First-principles data

* Y3Au2Sn4 (C2/m): DFT (r2SCAN) shear modulus 29.2 GPa, Young's modulus E 76.7 GPa, Poisson's ratio σ 0.31, volumetric mass density 8.24 g cm⁻³, bulk modulus 59.6 GPa, universal anisotropic index 1.9
* orthorhombic PtIrRhZr (Pmmm, orthorhombic): DFT (r2SCAN) shear modulus 146 GPa, Young's modulus E 368 GPa, Poisson's ratio σ 0.26, volumetric mass density 15.5 g cm⁻³, bulk modulus 256 GPa, universal anisotropic index 0.26
* orthorhombic SnGa$_2$Ir (Cmcm, orthorhombic): DFT (r2SCAN) shear modulus 46.8 GPa, Young's modulus E 125 GPa, Poisson's ratio σ 0.33, volumetric mass density 10.5 g cm⁻³, bulk modulus 122 GPa, universal anisotropic index 0.99
* orthorhombic Y$_3$SbS (Cmcm, orthorhombic): r2SCAN+rVV10 shear modulus 41.5 GPa, Young's modulus E 106 GPa, Poisson's ratio σ 0.27, volumetric mass density 5.46 g cm⁻³, bulk modulus 75.7 GPa, universal anisotropic index 0.71